DFT results

amorphous InGaZnO$_{4}$ generated with a cooling rate of 3 K/ps, O atom (of a hydroxyl; neighbours Zn at 2.00 Å (which has 5 O), Zn at 2.05 Å (4 O), In at 2.21 Å (5 O); H at 1.001 Å; 1.0 Å from the defect) at interstitial H (charge +1; as a hydroxyl; nearest metals Zn at 2.4 Å, Zn at 2.4 Å, In at 2.5 Å, Ga at 2.6 Å and Ga at 2.9 Å) | LAK ΔSCF on r²SCAN geometries (remark: a learned potential made the glass; includes a lasting rearrangement of the glass; without the cell's charged background, about 0.2 eV higher per unit of positive charge) | O 1s binding energy relative to the average for oxygen in the defect-free film: 1.42 eV